[SCAN] ordered Al0.5Ga0.5As in P4/mmm: density of states within about 0.4 eV of the Fermi level = 0.422 states/eV per atom, energy of mixing from AlAs and GaAs in the Fm-3m structure = 1.062 meV/atom
[GGA-PBEsol] FeCoPtNi in Pmmm, substitutional Al on the Ni site, Al doping level: 12.5%: density of states within about 0.4 eV of the Fermi level = 0.860 states/eV per atom, spin polarisation near the Fermi level = -41.13 %, net spin moment of the cell = 42.93 μB, largest spin moment on one atom = 2.841 μB
[vdW-DF-cx] WSTe in Pm: density of states within about 0.4 eV of the Fermi level = 0.302 states/eV per atom
[rev-vdW-DF2] ZrSe3 in P21/m, La substituting for Zr, 25% La: density of states within about 0.4 eV of the Fermi level = 0.374 states/eV per atom